First-principles data

At the DFT-PBEsol level, ordered Hf₀.₇₅Ti₀.₂₅O₂ [Amm2] (remark: doubtful) shows a CBM effective mass of 1.41 m₀.